DFT results

- AgSbS2 (space group Pnma): LAK (remark: doubtful: it includes the strain energy of another functional's geometry) heat of formation -0.29 eV atom⁻¹ [observed: AgSbS2 (phase not stated): formation enthalpy = -103 kJ/mol (298 K, EMF)]
- ZnSnSSe (space group P6_3mc): rev-vdW-DF2 heat of formation -0.45 eV atom⁻¹
- C26H16S2 (space group P2/c): DFT (LDA) (remark: doubtful: it includes the strain energy of another functional's geometry) heat of formation 0.03 eV atom⁻¹
- BaHSeBr (space group P6_3mc): revTPSS heat of formation -1.38 eV atom⁻¹
- HfSi4C3Ge2 (space group Imm2): r²SCAN+rVV10 heat of formation 0.08 eV atom⁻¹
- Y2CuAgSe4 (space group C2/m), ordered, space group C2/m, 100% unlike pairs: DFT-PBEsol heat of formation -1.21 eV atom⁻¹
- CsIBr6 (space group C2/m): LAK (remark: doubtful: it includes the strain energy of another functional's geometry) heat of formation -0.76 eV atom⁻¹
- Ba4Ga (space group I4/m): hybrid DFT (HSE06) heat of formation -0.18 eV atom⁻¹
- potassium oxide (space group R-3m): rev-vdW-DF2 heat of formation -1.14 eV atom⁻¹ [observed: K2O (anti-fluorite, Fm-3m): formation enthalpy = -86.4 kcal/mol (298 K)]
- W3S2Se4 (space group P3m1): rev-vdW-DF2 heat of formation -0.67 eV atom⁻¹
- PbZn3S2Se2 (space group Cmm2): PBEsol+D3 (remark: doubtful: it includes the strain energy of another functional's geometry) heat of formation -0.58 eV atom⁻¹
- RuAl2B2 (space group P4/mbm): optB86b-vdW heat of formation -0.31 eV atom⁻¹